Simulation summary

ZrGe (space group Pnma), (001) surface, 8.1 Å film | LDA | work function: 4.10 eV
Ba$_4$Sr$_8$MgIn$_3$ (space group I4mm) | HISS+SOC | calculated band gap: 0.00 eV
Mg$_2$CdS$_2$Se (space group Cmc2$_1$) | GW (G0W0 from PBEsol) | calculated band gap: 3.54 eV
Co$_7$NiB$_8$ (space group Pm), V$_\text{B}^{×}$ (site 3 of 8), supercell of 32 atoms | PBEsol (remark: doubtful: the average over energy may be far from the value at the Fermi level itself, and can even change the other way) | density of states within about 0.4 eV of the Fermi level: 0.586 states/eV per atom